Simulation summary

* amorphous-phase InGaZnO<sub>4</sub>, Ga atom (neighbours O at 1.82, 1.82, 1.87 and 1.89 Å; nearest metal Ga at 2.93 Å; 2.61 Å from the defect) at interstitial H (charge +1; as a hydroxyl; nearest metals Ga at 2.4 Å, Zn at 2.6 Å, Ga at 2.6 Å, Ga at 3.1 Å and Zn at 3.1 Å): LAK ΔSCF on r²SCAN geometries (remark: not checked against measurements; a learned potential made the glass; without the cell's charged background, about 0.2 eV higher per unit of positive charge) Ga 2p XPS binding energy shift vs. the mean over Ga atoms in the defect-free film 0.48 eV